DFT results

| crystal | symmetry | theory | elastic stiffness coefficient c33 [GPa] | elastic stiffness coefficient c44 [GPa] | isotropic Poisson ratio (VRH) | longitudinal acoustic velocity (polycrystalline average) [km s⁻¹] | shear sound speed (polycrystalline) [km s⁻¹] | Debye temperature from elastic constants [K] |
|---|---|---|---|---|---|---|---|---|
| Ba2P | I4/mmm | PBEsol | 84.26 | 11.12 | 0.267 | 3.290 | 1.854 | 190.2 |